Q: What does r2SCAN+rVV10 give for an F atom (bonded to 3 Pd of the surface; one of 2 alike) of reacted ClF3 (split into Cl (on Pd) and 3 × F (on Pd)) on bare Pd(111) (coverage 0.95 per nm²) (remark: other products may be lower)?
A: The shortest F–Pd bond length to the surface is 2.16 angstrom, the d_max(F–Pd_surf) is 2.34 angstrom and the height along the surface normal, measured from the adsorbate-free slab's topmost heavy atom is 1.5 angstrom.